DFT results

## BiPdSbO6 (P312)
r²SCAN results
strongest Raman line: 579 cm-1
strongest Raman line percent of area: 37
strongest Raman line efficiency: 4100 ×10⁻⁹ per cm per sr
total Raman efficiency: 11000 ×10⁻⁹ per cm per sr
mean electronic permittivity: 6.88

## Ba6SnNb4O18 (R-3m)
r²SCAN results
rms displacement at 298 K (Ba, c): 0.082 Å
rms displacement at 298 K (Ba, perpendicular to c): 0.081 Å
rms displacement at 298 K (Sn, c): 0.056 Å
rms displacement at 298 K (Sn, perpendicular to c): 0.052 Å
rms displacement at 298 K (Nb, c): 0.060 Å
rms displacement at 298 K (Nb, perpendicular to c): 0.062 Å

## NaAl(AsO4)F (C2/c)
r²SCAN results
electron Frohlich coupling: 2.35
electron polaron binding: 172 meV
electron polaron mass: 0.77 m_e
hole Frohlich coupling: 5.92
mean longitudinal polar phonon: 71 meV

## Ga2Al3O8 (C2/m)
r²SCAN results
rms displacement along one axis at 0 K (Ga): 0.037 Å
rms displacement along one axis at 0 K (Al): 0.044 Å
rms displacement along one axis at 0 K (O): 0.051 Å